First-principles data

With r²SCAN+rVV10//rev-vdW-DF2, we obtain for Ni(EtCp) adsorbed on Ni(111) (remark: the same calculation in rev-vdW-DF2 missed its lab check) a formation energy, ΔE_form, using solid Ni, CH₄ gas and H₂ gas as references of 6.93 eV.
Calculations on Co_ad on the Si-terminated CoSi₂(111) slab already carrying 8.1 Cl adatoms per nm² (1.12 nm² surface supercell) with rev-vdW-DF2 (remark: the surface itself rearranges) yield a smallest bond length between Co of the adsorbate and Si of the surface of 2.31 Å and a minimum Co(ads)-Co(surf) bond distance of 2.75 Å.
With HSE06 on r²SCAN+rVV10 geometries, we obtain for Si-alloyed polar Pca2₁ ZrO₂ with Si on 6.25% of cation sites ((111)-oriented film at -1% biaxial strain, single Zr₃₀Si₂O₆₄ special quasirandom structure) (remark: not checked against measurements) a calculated E_g (counting any defect levels) of 5.5 eV.
Calculations on the etch step (*O)2(*S)SiF + H(g) → (*O)(*S)SiF• + *OH (H• breaking the Si-O back bond, from the O side; S in place of one of the site's O neighbours) on α-cristobalite SiO2(101) with 4.9 single silanols per nm² (1.63 nm² cell) with transition-state theory on rev-vdW-DF2//r²SCAN+rVV10 (remark: r2SCAN+rVV10 missed its lab check on barriers; a lower path may exist; semilocal DFT tends to lower or remove radicals' barriers) yield a common logarithm of the reaction frequency per free site in s⁻¹ at 25 °C, gas supplied at 1 Torr of -14.3, a common logarithm of the reaction frequency per free site in s⁻¹ at 250 °C, gas supplied at 1 Torr of -5.9 and a common logarithm of the reaction frequency per free site in s⁻¹ at 600 °C, gas supplied at 1 Torr of -1.5.
With GGA-PBEsol, we obtain for AlN:As (wurtzite, 8.33% of anion sites substituted) (Al₄₈N₄₄As₄ supercell, zero stress) (remark: the same calculation in r2SCAN+rVV10 missed its lab check) a kt² of 5.6 %.
Calculations on an O atom (bonded to 1 In, 1 Ga and 2 Zn at 1.96 to 2.17 Å) in amorphous mixed oxide of indium, gallium and zinc in the atomic proportions 1:2:1 (sample 1, generated by quenching, no defect introduced) with LAK on r²SCAN geometries (remark: such values missed their lab check; a learned potential made the glass) yield a NQCC C_Q for ¹⁷O of 3.46 MHz.
With RPBE//rev-vdW-DF2, we obtain for the reaction AlH(N(CH3)2)2* → Al(N(CH3)2)2* + H* on Al-terminated Al3Ti(110) a forward barrier E_a,fwd, referenced to the adsorbed reactant of 0.43 eV and an apparent activation barrier, referenced to the gas-phase reactant of -1.08 eV.
Calculations on the band of the antisymmetric deformation of GeH3 bonded to Ge (2 modes per cell) at the reacting site before the step GeH3* → GeH* + H2(g) (at the two atoms of one dimer (Ge-GeH3 and Ge-H)) on Ge(001)-(2×1):H surface (termination intact outside the sites involved) (2.6 nm² supercell) with GGA-PBEsol yield an intensity-weighted average harmonic wavenumber of 842 1/cm.
With r²SCAN, we obtain for an O atom (bonded to 3 In; 3.70 Å from the defect) at an O vacancy (charge 0; the missing O was bonded to 3 In; nearest metals In at 1.7 Å, In at 2.0 Å, In at 2.6 Å, In at 3.8 Å and In at 3.8 Å) in amorphous In2O3 (remark: not checked against measurements; a learned potential made the glass; it may ionize in a larger cell; with the core hole its sign may differ) an initial-state contribution to the O 1s binding energy shift from the average over O atoms in the defect-free film of -0.37 eV and an O 1s binding energy shift in the initial-state approximation, relative to the same atom without the defect of -0.09 eV.
With transition-state theory on optB88-vdW//r²SCAN+rVV10, we obtain for the reaction Si2Cl6 → Si(SiCl3)Cl2* + Cl* at a full inhibitor layer of (dimethylamino)trimethylsilane (bound by SiMe3(NMe2) → SiC5H14N* + ½ H2; 2.0 per nm²), less one molecule per cell, on bare W(110) (1.48 nm² cell, gas at 10 Pa) (remark: not checked against measurements; an unconfirmed saddle; other bonds change too; with estimated vibrations) a log10 of the backward rate constant (s⁻¹) at 400 °C of -0.6 and a log10 of the reactive sticking coefficient at 400 °C of 0.0.
With r²SCAN ΔSCF, we obtain for an O atom (neighbours Ga at 1.82 Å (which has 4 O), Zn at 1.94 Å (3 O), Zn at 1.95 Å (5 O); 2.73 Å from the defect) at interstitial H (charge -1; as H on metal; nearest metals Zn at 1.6 Å, Ga at 1.8 Å, In at 3.0 Å, In at 3.2 Å and Zn at 3.3 Å) in amorphous In-Ga-Zn oxide (In:Ga:Zn = 2:1:1) (remark: not checked against measurements; a learned potential made the glass; usually not the lowest form at this charge; without the cell's charged background, about 0.2 eV higher per unit of positive charge) a core-electron binding energy shift ΔCEBE of O 1s from the O mean in the defect-free film of -0.55 eV.
With r²SCAN-D4//ωB97X-D3(BJ), we obtain for gaseous ZnEt2(OH2) (name: aquadiethylzinc) (remark: not checked against measurements) an IE_v of 7.86 eV and an IP_ad of 7.23 eV.
Calculations on a carbon interstitial defect in monoclinic zirconia [P2₁/c] (charge -1, spin 1/2, about C1 symmetry, nucleus: O with 4 Zr at 2.13 to 2.34 Å, 2.62 Å from the atom with the most spin) with DD-PBE0 on HSE06 geometries (remark: this charge is never the stable one) yield a ¹⁷O A_iso of -4.75 MHz, an electron–nuclear dipolar coupling constant T for ¹⁷O (A∥ = A_iso + 2T) of -3.00 MHz, a ¹⁷O quadrupolar coupling constant C_Q of -0.59 MHz and a spin-up minus spin-down electron count in the atom's Voronoi cell of 0.020 electrons.
With harmonic transition-state theory on r²SCAN+rVV10//rev-vdW-DF2, we obtain for the bond-breaking step that turns adsorbed CH₃CCHN(CH₃)CH₃ into adsorbed CH₃CCN(CH₃)CH₃ plus hydrogen adatom on Al/Ni-terminated NiAl(110) (remark: the same calculation in rev-vdW-DF2 missed its lab check on barriers) a log10 of the rate constant of the forward reaction in s⁻¹ at 200 °C of 7.6, a log10 of the rate constant of the forward reaction in s⁻¹ at 300 °C of 8.7, a log10 of the rate constant of the forward reaction in s⁻¹ at 400 °C of 9.4 and a base-10 logarithm of the per-site reverse rate constant in s⁻¹ at 300 °C and unit coverages of 6.4.
With r²SCAN on r²SCAN+rVV10 geometries, we obtain for one HCl molecule in BPSG with an atomic ratio B:P:Si = 3:2:14 (modeled as Si₂₈B₆P₄O₇₅) (lowest-energy solute site in one amorphous cell, centred 2.67 Å from the nearest atom of the solute-free host, minimum solute–host separation r(H–O) = 1.48 Å) (remark: not checked against measurements; the glass is a bond-switching model; for the intact gas, which may also react with the glass) a dissolution energy (referenced to the free gas, negative if favorable) of -0.33 eV.
Calculations on a 5-layer stack of WSe2 in AbA BcB CbC BaB AcA stacking (atomic planes listed from the bottom, A/B/C for anions and a/b/c for cations) with HSE06 on r²SCAN+rVV10 geometries (remark: not checked against measurements) yield a CBM energy at 0.53 of the distance from Γ to K, referenced to the top-surface vacuum level of -3.692 eV, a proportion of the conduction-band-edge state localised in layer 1 from the bottom of 15 %, a proportion of the conduction-band-edge state localised in layer 2 from the bottom of 34 %, a proportion of the conduction-band-edge state localised in layer 3 from the bottom of 35 %, a proportion of the conduction-band-edge state localised in layer 4 from the bottom of 14 % and a proportion of the conduction-band-edge state localised in layer 5 from the bottom of 3 %.
Calculations on the reaction CuI* + Cl* + HI(g) → CuI2* + HCl(g) at a top Cu atom (originally bonded to 4 Cl) on (001)-oriented CuCl₂ surface (surface unit cell of 1.67 nm²) with r²SCAN+rVV10 (remark: not checked against measurements; a lower magnetic state may exist) yield a reaction energy of ligand uptake of -0.12 eV.
With r²SCAN+rVV10, we obtain for one N2 molecule in non-crystalline SiC hydrogenated to 42 at.% H (cell formula Si₄₀C₄₄H₆₀) (at the bottleneck of one cell, in a ring of 12 Si and 12 C atoms, centered 1.37 Å from the nearest atom of the unperturbed glass, shortest contact N–H 2.19 Å) (remark: not checked against measurements; the glass is a bond-switching model) an activation energy for permeation, from the gas phase to the top of the easiest path through the glass of 2.19 eV, an E_TS − E_min for diffusion (TS: highest point of the easiest path through the glass, min: lowest-energy site) of 1.88 eV and a ZPE-corrected minus uncorrected permeation barrier of 0.06 eV.
With transition-state theory on HSE06-D3(BJ)//r²SCAN+rVV10, we obtain for the etch step (*Si)2(*SiH)Si(CH3) + HF(g) → (*Si)2SiF(CH3) + *SiH2 (HF breaking the Si-Si dimer bond) on (100) silicon with a 2×1 dimer reconstruction and every dimer atom singly H-terminated (1.18 nm² supercell) (remark: r2SCAN+rVV10 missed its lab check on barriers) a decadic logarithm of the barrier-crossing frequency per vacant site in s⁻¹ from the gas at 1 Torr and 25 °C of -21.9, a decadic logarithm of the barrier-crossing frequency per vacant site in s⁻¹ from the gas at 1 Torr and 250 °C of -11.2, a decadic logarithm of the barrier-crossing frequency per vacant site in s⁻¹ from the gas at 1 Torr and 600 °C of -5.4 and a log10(k/s⁻¹) for barrier crossing from the adsorbed state at 25 °C of -15.2.
Calculations on the aqueous cleavage of the Sn-O bond of Sn(CH3)(OH)2-OSn(OH)2CH3 (a cluster model of a tin-oxo resist) by HF2⁻ (3 additional explicit water molecules, 1 M etchant, pathway in which the metal first binds the incoming group) with LC-ωPBE-D3(BJ)/SMD//B3LYP-D4 (remark: this method missed its lab check; the metal has fewer neighbors than in many solids, so may react far more easily than its film; the metal may hold too few waters; ωB97M-V's barriers on metals are below measured ones; forms with a further bridge, which can be much lower, were left out) yield an overall free-energy barrier ΔG‡ (25 °C, largest climb from the reactants or any earlier minimum) of 28.4 kJ/mol and a log10 of the per-bond transition state theory rate in s⁻¹ at 25 °C in 1 M etchant of 7.8.
Calculations on wurtzite ZnO doped with Hf (4.17% of cation sites), charge-compensated by cation vacancies (4.17% of cation sites) (zero external stress, random alloy modelled by one Zn₄₄Hf₂O₄₈ SQS) with r²SCAN+rVV10 yield an effective number of nearest neighbors of Zn of 4.0, a mean bond length at Zn sites of 1.965 Å, an effective number of nearest neighbors of Hf of 4.0, a mean bond length at Hf sites of 1.972 Å, an effective number of nearest neighbors of O of 3.8 and a mean bond length at O sites of 1.966 Å.
With r²SCAN+rVV10//rev-vdW-DF2, we obtain for the reaction Ru(cymene)(chd)* + O* → Ru(cyclo[C(C(CH3)2)CHCHC(CH3)CHCH])(chd)* + OH* on Ru(10-11) (chd: 1,3-cyclohexadiene, cymene: p-cymene) (remark: the same calculation in rev-vdW-DF2 missed its lab check) an activation energy relative to the separately adsorbed reactants of 1.41 eV.
With r²SCAN with semicore states, we obtain for an O atom (bonded to 1 Ga and 2 Zn at 1.82 to 1.98 Å) in Ga-Zn-O in the amorphous phase (Ga:Zn at. ratio 1:2) (sample 2, generated by quenching, no defect introduced) (remark: such values missed their lab check; a learned potential made the glass) a NQCC C_Q for ¹⁷O of 4.61 MHz.
Calculations on a surface Si atom (bonded to 4 Ni and Si, and to N of the adsorbate; 0.2 Å above the adsorbate-free surface's top heavy atom) beside intact adsorbed NH2 on bare Pnma-NiSi(010) (shortest cell edge along b) (θ = 0.89 nm⁻²) with r²SCAN+rVV10 (remark: the thin slab distorts; the surface is metastable, as it has a lower form) yield a smallest bond length d(Si–Ni) of 2.27 Å, a length of the longest silicon–nickel bond of 2.48 Å, a Si–Si bond length of 2.51 Å and a Si–N bond length to the adsorbate of 1.71 Å.